Calculated properties

formula & symmetry & case & method & theoretical band gap [eV] & lab value \\
\hline
TiSn2Si3O12 & No. 3 & - & DFT (PBEsol) & 3.39 & - \\
β-Si3N4 & P63/m & - & PW91 & 4.23 & Si3N4 (amorphous): band gap = 5.0 eV (approximate value) \\
antiperovskite Ti3TlC & - & on the lattice of Ti3AlC & DFT (PBE) & 0.00 & - \\
KScTi2O6 & No. 123 & - & revPBE & 1.83 & - \\